Ba5NbN4F2 (space group Amm2) / HSE / computed band gap Eg: 0.8 eV
rhombohedral Sb2Se3 (space group R-3m) / r2SCAN+SOC (remark: The undoped crystal's own electrons and holes change the coefficient by 10 μV/K or more up to 10¹⁸ per cm³ at 300 K, up to 10¹⁹ at 600 K and up to 10²⁰ at 900 K, and the second set's often at heavier doping and lower temperature too. Those values hang on the gap, and on giving electrons and holes the same relaxation time. r2SCAN usually makes a gap too narrow. HSE06 gives these bands a gap of 0.19 eV) / Seebeck coefficient S of the undoped material at 600 K: 3 μV/K / Seebeck coefficient S of the undoped material at 900 K: 24 μV/K